{"compound": "NbMnGe4", "system": "(100) film, about 8 Å thick ({001} on the underlying tetragonal axes), with Si for the outermost Ge", "method": "r2SCAN", "total magnetic moment per atom [μB/atom]": 0.40}
{"compound": "VNbO4", "space_group": "I-4m2", "method": "PBE", "total magnetic moment per atom [μB/atom]": 0.31}